Computed values

| Formula | Case | Functional | Remark | Result |
|---|---|---|---|---|
| MoF<sub>5</sub>* + Si* → MoF<sub>4</sub>* + SiF* on tetragonal MoSi<sub>2</sub>(112) (Si termination, precovered with 16.9 Si per nm²) | slab area 1.24 × 10⁻¹⁴ cm² per cell | harmonic transition-state theory on RPBE//rev-vdW-DF2 | the surface itself rearranges; the layer rearranges into a lower form than its reference; an adsorbed state may be short-lived; a ligand has nearly left the adsorbed molecule; the layer has a lower arrangement that the search missed; may be too fast, as any rise to the separated fragments isn't counted | base-10 logarithm of the per-site forward rate constant in s⁻¹ at 200 °C and unit coverages 6.3; base-10 logarithm of the per-site forward rate constant in s⁻¹ at 300 °C and unit coverages 7.3; base-10 logarithm of the per-site forward rate constant in s⁻¹ at 400 °C and unit coverages 8.1 |
| the reaction cyclo[CCCHCHCH]* → CCHCHCHC* on Al/Cu-terminated θ-CuAl2(101) | - | harmonic transition-state theory on r2SCAN+rVV10//rev-vdW-DF2 | the same calculation in rev-vdW-DF2 missed its lab check on barriers | 200 °C forward rate constant, log10(k/s⁻¹) -2.5; 300 °C forward rate constant, log10(k/s⁻¹) 0.4; 400 °C forward rate constant, log10(k/s⁻¹) 2.4; log10 of the reverse rate constant in s⁻¹ at 300 °C 6.7 |